Computed values

Task: estimate the SevenNet-0 (machine-learned potential) result for the neutral point defect V_Te in Se3TeW2 in P3m1, No. 156 (24-atom cell, from the pure elements) (remark: doubtful: it includes the strain energy of another functional's geometry).
Answer: defect formation enthalpy ΔHf 1.6 eV

Q: What does rev-vdW-DF2 give for the neutral point defect Cd_Pb (site 2 of 2) in CdPbSe2 in P3m1, No. 156 (32-atom cell, from the pure elements)?
A: The defect formation enthalpy ΔHf is 0.5 eV.

Q: What does PBEsol give for the neutral point defect V_As in Al6As2PSb3 in P31m, No. 157 (36-atom cell, from the pure elements) (remark: doubtful)?
A: The defect formation enthalpy ΔHf is 3.2 eV.

Q: What does r2SCAN give for the neutral point defect Zn_Cu in Ca3Cu2O6Zn in P2/m, No. 10 (24-atom cell, from the pure elements)?
A: The defect formation enthalpy ΔHf is -0.8 eV.

Q: What does PET-OMat-S+D3(BJ) (machine-learned potential) give for a neutral Sb vacancy in a sheet of BiSbTe3 (20-atom cell, from the pure elements) (remark: doubtful: the cell, or its vacuum, may be too small for this result)?
A: The defect formation enthalpy ΔHf is 1.6 eV.

Q: What does TPSS give for the neutral point defect V_Ti (3-fold site) in C5Ti8 in R-3m, No. 166 (26-atom cell, Ti-rich) (remark: doubtful: it includes the strain energy of another functional's geometry)?
A: The defect formation enthalpy ΔHf is 4.8 eV.

Task: estimate the PBE result for the neutral point defect V_Br in a sheet of cadmium dibromide (36-atom cell, Br-rich).
Answer: defect formation enthalpy ΔHf 3.0 eV

Q: What does SevenNet-l3i5 (machine-learned potential) give for the neutral point defect V_Sn in GeO4Sn in Cmmm, No. 65 (24-atom cell, from the pure elements)?
A: The defect formation enthalpy ΔHf is 10.5 eV.

Q: What does rVV10 give for the neutral point defect C_i in NbS4Ta in P-6m2, No. 187 (24-atom cell, from the pure elements)?
A: The defect formation enthalpy ΔHf is 3.1 eV.

Q: What does r2SCAN give for the neutral point defect Li_i in Ge7Si3 in Cm, No. 8 (30-atom cell, Ge-rich) (remark: doubtful: it includes the strain energy of another functional's geometry)?
A: The defect formation enthalpy ΔHf is 0.5 eV.

Task: estimate the PBEsol result for the neutral point defect V_O (site 2 of 4) in zirconium(IV) oxide in C2/m, No. 12 (36-atom cell, O-rich).
Answer: defect formation enthalpy ΔHf 6.5 eV

Task: estimate the LDA result for the neutral point defect N_C in CMoN2Nb3 in I4mm, No. 107 (35-atom cell, from the pure elements) (remark: doubtful: it includes the strain energy of another functional's geometry).
Answer: defect formation enthalpy ΔHf -2.1 eV

Task: estimate the PBEsol result for the neutral point defect V_P (4-fold site) in niobium diphosphide in C2/m, No. 12 (36-atom cell, P-rich).
Answer: defect formation enthalpy ΔHf 3.2 eV

Task: estimate the PBEsol result for the neutral point defect Mg_i in MgS2SeZn2 in P3m1, No. 156 (under +1.5% of biaxial strain in the (0001) plane (on the ordered crystal's own axes), 24-atom cell, from the pure elements) (remark: doubtful: it includes the strain energy of another functional's geometry).
Answer: defect formation enthalpy ΔHf 1.1 eV

Q: What does MACE-MPA-0 (machine-learned potential) give for the neutral point defect V_In in a sheet of BiInSe3 (20-atom cell, from the pure elements)?
A: The defect formation enthalpy ΔHf is 3.2 eV.

Task: estimate the r2SCAN result for the neutral point defect H_i in zincblende GeSi in F-43m, No. 216 (32-atom cell, Si-rich) (remark: doubtful: it includes the strain energy of another functional's geometry).
Answer: defect formation enthalpy ΔHf 1.7 eV